First-principles data

B2GP-PLYP-D3(BJ)//ωB97X-D3(BJ) gives the (CF₃)₂CFC(O)CF₂ + F⁻ channel of DEA to gaseous C₅F₁₀O (parent molecule: perfluoro(3-methyl-2-butanone)) (remark: not checked against measurements) a 0 K thermochemical threshold energy of 1.41 eV. B2GP-PLYP-D3(BJ)//ωB97X-D3(BJ) predicts that the gas-phase dissociative electron attachment e⁻ + GaMe(SMe) → GaMe + SMe⁻ (remark: not checked against measurements) has a 0 K thermochemical threshold energy of 0.12 eV.